Computed values

When YAgMo2O8 [#119] is calculated with r²SCAN, the theoretical band gap is 2.08 eV.
When TlAcBi2O6 [#146] is calculated with r²SCAN, the theoretical band gap is 2.48 eV.
When LuVO4 [Cmcm] is calculated with HSE06, the theoretical band gap is 4.86 eV. In the lab, LuVO4 (I41/amd) shows a band gap of 3.8 eV (single crystal).
When Sr2AlSbSe5 [#36] is calculated with HSE06, the theoretical band gap is 1.90 eV.
We ran HSE06 on defect pyrochlore PbTcO3 and found that its theoretical band gap is 0.00 eV.
When PdPtSi [#189] is calculated with HSE06, the theoretical band gap is 0.00 eV.
When Ba3WO6 [P-1] is calculated with HSE06, the theoretical band gap is 4.28 eV.
When Cr3Si4 [#139] is calculated with r²SCAN, the theoretical band gap is 0.00 eV.
We ran HSE06 on Ga2TeSe2 [I41md] and found that its theoretical band gap is 2.52 eV.
When PbZrO3 [#32] is calculated with HSE06, the theoretical band gap is 4.10 eV.
When ZrPd7As2 [#139] is calculated with r²SCAN, the theoretical band gap is 0.00 eV.
We ran HSE06 on La3Ni2O7-2222 [#63] and found that its theoretical band gap is 0.00 eV.
When C5H7BClNO2 [#7] is calculated with r2SCAN+rVV10, the theoretical band gap is 3.61 eV.
We ran HSE06 on C8H10FeN4O6S2 [#2] and found that its theoretical band gap is 3.33 eV.
When K4ZnP2S8 [#2] is calculated with HSE06, the theoretical band gap is 3.53 eV.
When CsBiF6 [#148] is calculated with HSE06, the theoretical band gap is 5.40 eV.
When Pb6(BAs4O16)(AsO4) [#81] is calculated with HSE06, the theoretical band gap is 4.46 eV.
We ran HSE06 on CrNiP2 [#194] and found that its theoretical band gap is 0.00 eV.
When BaGeTeO6 [#163] is calculated with HSE06, the theoretical band gap is 5.04 eV.
We ran HSE06 on BaWO2F4 [#13] and found that its theoretical band gap is 5.87 eV.
When MnAl2Te4 [I-42m] is calculated with HSE06, the theoretical band gap is 1.98 eV.
When Ag2Br6Cl [C2/c] is calculated with HSE06, the theoretical band gap is 0.00 eV.
We ran r²SCAN on K2Re3S6 [#15] and found that its theoretical band gap is 1.69 eV.
We ran HSE06 on TlSr2Nb3O10 [#123] and found that its theoretical band gap is 2.78 eV.